DFT results

r2SCAN+rVV10//rev-vdW-DF2 run on reaction TiBr4(g) + 2 Si2H6(g) → TiSi2(s) + 2 SiBr2(g) + 6 H2(g), per TiBr4 consumed (remark: this method missed its lab check, putting depositions too far uphill) finished: ΔE_elec of reaction = 3.00 eV, reaction Gibbs energy at 200 °C with all gaseous species at partial pressures of 1 bar = 0.00 eV, reaction Gibbs energy at 300 °C with all gaseous species at partial pressures of 1 bar = -0.56 eV, reaction Gibbs energy at 400 °C with all gaseous species at partial pressures of 1 bar = -1.12 eV